Calculated properties

r2SCAN+rVV10 predicts that the (100) TlSnPS4 surface in Pna21 (top layer S, then S and Tl) has an isotropic surface stress f (tensile positive) of 0.1 N/m.
r²SCAN gives the (100) Ti5O2 surface in C2/c (top layer Ti, then O, Ti, Ti and Ti) an isotropic surface stress f (tensile positive) of 1.2 N/m.
r²SCAN predicts that the (101) φ-AgIn2 surface in I4/mcm (top layer In, then Ag) has an isotropic surface stress f (tensile positive) of 1.1 N/m.
r²SCAN gives the (10-12) zirconium surface in P63/mmc (top layer Zr, then 2 Zr) an isotropic surface stress f (tensile positive) of 1.5 N/m.